Calculated properties

At the r2SCAN+rVV10 level, Ag5BaSe4 [Immm, no. 71] shows a L* (CIELAB colour) of 54, a color coordinate a* of -3, a b* (CIELAB color) of -4 and a CIELAB chroma of 5.
At the r2SCAN meta-GGA level, As2PtTi2 [P63/mmc, no. 194] shows a L* (CIELAB colour) of 76, a color coordinate a* of -3, a b* (CIELAB color) of 10 and a CIELAB chroma of 10.
According to r2SCAN meta-GGA, CaAuAl [P-62m] has a L* (CIELAB colour) of 79, a color coordinate a* of -8, a b* (CIELAB color) of 0.00 and a CIELAB chroma of 8.
At the r2SCAN meta-GGA level, BaInMgSn2 [I-4m2, no. 119] shows a L* (CIELAB colour) of 80, a color coordinate a* of -2, a b* (CIELAB color) of -1 and a CIELAB chroma of 2.
At the r2SCAN meta-GGA level, SrZnSi [C2/m] shows a L* (CIELAB colour) of 77, a color coordinate a* of 1, a b* (CIELAB color) of -3 and a CIELAB chroma of 3.
According to r2SCAN meta-GGA, Cu3Ni [P2/m, no. 10] has a L* (CIELAB colour) of 85, a color coordinate a* of 0.00, a b* (CIELAB color) of 5 and a CIELAB chroma of 5.
At the r2SCAN meta-GGA level, In8La2Zn [P4/mmm, no. 123] shows a L* (CIELAB colour) of 88, a color coordinate a* of -1, a b* (CIELAB color) of 5 and a CIELAB chroma of 5.
According to r2SCAN meta-GGA, In5La2Zn3 [Ibam, no. 72] has a L* (CIELAB colour) of 82, a color coordinate a* of 1, a b* (CIELAB color) of -2 and a CIELAB chroma of 2.